Computed values

## orthorhombic HAlO2 [Cmc21], neutral O monovacancy (4-fold site), 32-atom cell, from the pure elements
rev-vdW-DF2 results
formation energy: 7.3 eV

## trigonal LaY3O6 [P3m1]
HSE06+D3(BJ) results
calculated direct band gap: 5.864 eV